DFT results

When a Zn atom (bonded to 4 O; 3.23 Å from the defect) at interstitial H (charge -1; as H on metal; nearest metals Zn at 1.7 Å, Ga at 1.7 Å, Zn at 3.1 Å, Ga at 3.2 Å and Zn at 3.2 Å) in Ga-Zn-O in the amorphous phase (Ga:Zn at. ratio 5:1) is calculated with DFT-r2SCAN (remark: not checked against measurements; a learned potential made the glass; usually not the lowest form at this charge; includes a lasting rearrangement of the glass; without the cell's charged background, about 0.2 eV higher per unit of positive charge; with the core hole its sign may differ), the initial-state Zn 1s core-level shift (CLS) from the mean Zn binding energy in the defect-free film is -0.56 eV and the Zn 1s binding energy shift in the initial-state approximation, relative to the same atom without the defect is -0.07 eV.

We ran optB88-vdW//r2SCAN+rVV10 on the reaction [C2H3O2]* + Zr(NMe2)4 → NMe2* + [C2H3O2]Zr(NMe2)3 (Zr(NMe2)4 = tetrakis(dimethylamido)zirconium) at a full inhibitor layer of acetic acid (bound by AcOH + OH* → C2H3O2* + H2O; 3.4 per nm²), less one molecule per cell, on a-SiO2 slab with 4.1 surface OH per nm² (1.45 nm² supercell) (remark: not checked against measurements; an unconfirmed saddle; one patch of a glass that a learned potential made; the slab has a lower form) and found that its transition-state energy relative to the separated reactants is -0.95 eV and its surface reaction barrier starting from the adsorbed state is 0.24 eV.